Cd(10-11) deposited on Cu2ZnGeTe4(100) by r2SCAN+rVV10 → shortest distance across 2.65 Å, interface dipole -0.45 eV
hexagonal C(0001) deposited on AgCd2GaS4(100) by r2SCAN+rVV10 → shortest distance across 3.19 Å, interface dipole -0.30 eV
Ti2AlC(0001) deposited on LaNbO4(110) by r2SCAN+rVV10 → shortest distance across 1.98 Å, interface dipole 3.66 eV
Fm-3m La(111) on Fm-3m Cs2SnCl6(111) by r2SCAN+rVV10 → shortest distance across 2.94 Å, interface dipole -0.13 eV